Computed values

Task: estimate the r2SCAN meta-GGA result for TaTi3C2 (tantalum titanium carbide) (Pm) (cell parameters taken from HfTi3C2).
Answer: N(E) within ~0.2 eV of E_F 0.732 states/eV per atom, free-carrier plasma energy averaged over all directions 3.898 eV and (ρλ)_avg over directions 10.98 10⁻¹⁶ Ω m²

Q: What does MS-PBEl give for BaMg3 intermetallic (Pmmm)?
A: The formation energy from the elements is 0.03 eV atom⁻¹.

Task: estimate the HSE06 hybrid DFT result for K3InI4 (potassium indium iodide) (I4/mmm) ([100] axis strained uniaxially by +3%).
Answer: theoretical band gap 2.93 eV

Q: What does HSE06 hybrid DFT give for SrNiAgZn2 intermetallic (Cmcm)?
A: The theoretical band gap is 0.00 eV.

Task: estimate the EAM (force field) result for Pt2Cu5Ni (I4/mmm) (+2% biaxial strain in the (100) plane).
Answer: total energy per atom referenced to zero strain 7.713 meV per atom and half-trace of the in-plane stress tensor (compression negative) 5.047 GPa

Q: What does TPSS give for ordered Rb0.5Na0.5MgAs (P4mm)?
A: The V/N is 27.7 A^3/atom.

Q: What does HSE06 hybrid DFT give for VMo (Pm-3m) (1 + 1 superlattice)?
A: The V/N is 14.1 A^3/atom.

Task: estimate the r2SCAN+D3(BJ)-ATM result for Ga2NSb (Pmc21) (at a pressure of 8 GPa).
Answer: theoretical band gap 0.00 eV

Task: estimate the r2SCAN+SOC result for FeCoNi2 intermetallic (P4/mmm) (ε_biax = +2% in the (001) plane).
Answer: net magnetic moment μ 1.50 μB per atom

Q: What does DFT (PBEsol) give for ordered BaHf0.5Zr0.5Au2Ga2 (Imm2)?
A: The polycrystalline longitudinal sound velocity is 3.648 km/s, the polycrystalline shear wave velocity is 1.971 km/s and the Debye temperature from elastic wave velocities is 232.6 K.

Task: estimate the HISS result for NiPd2Zn intermetallic (Fm-3m).
Answer: V/N 13.5 A^3/atom

Q: What does HSEsol give for Sc3MgGa2 intermetallic (P4/mmm)?
A: The V/N is 19.5 A^3/atom.

Task: estimate the DFT (PBEsol) result for Hf2TiSb (hafnium titanium antimonide) (P4/mmm).
Answer: V/N 19.9 A^3/atom

Q: What does r2SCAN+rVV10 give for Sn3MgO4 (Amm2) (+1.5% shear strain between [010] and [100]) (remark: without LO-TO splitting)?
A: The top zone-centre optical mode is 584 cm^-1.

Task: estimate the r2SCAN+D3(BJ) result for Mg2Ga2S5 (magnesium gallium sulfide) (P-3m1) (remark: without LO-TO splitting).
Answer: top zone-centre optical mode 476 cm^-1

Task: estimate the DFT (PBEsol) result for Ba2SrCl6 (barium strontium chloride) (P-62m).
Answer: bulk modulus B_0 40 GPa

Task: estimate the HSE06 hybrid DFT result for YVOSe2 (C2/m).
Answer: V/N 17.9 A^3/atom

Q: What does r2SCAN meta-GGA give for BaPd2Cu3 (P6/mmm)?
A: The formation energy from the elements is -0.24 eV atom⁻¹.

Task: estimate the SevenNet-0 (machine-learned potential) result for silver zinc phosphate (AgZnPO4) (I-4).
Answer: elastic stiffness c44 20.62 GPa, ν (Hill average) 0.382, polycrystalline longitudinal sound velocity 4.630 km/s, polycrystalline shear wave velocity 2.023 km/s and Debye temperature from elastic wave velocities 276.9 K

Q: What does HSE06 hybrid DFT give for PbSTe (P63mc) (cell parameters taken from SnSTe)?
A: The N(E) within ~0.2 eV of E_F is 0.755 states/eV per atom.

Q: What does HSE06 hybrid DFT give for KFeF6 (potassium iron fluoride) (R-3m) (remark: without LO-TO splitting)?
A: The top zone-centre optical mode is 684 cm^-1.

Task: estimate the SG4 result for CdHg4S3Te2 (Cm).
Answer: V/N 28.7 A^3/atom

Task: estimate the SevenNet-0 (machine-learned potential) result for MgLuPdAg intermetallic (F-43m).
Answer: formation energy from the elements -0.59 eV atom⁻¹

Q: What does HSE06 hybrid DFT give for CsYTe2 (cesium yttrium telluride) (R3m)?
A: The theoretical smallest valence-to-conduction band gap at the same k-point is 2.574 eV.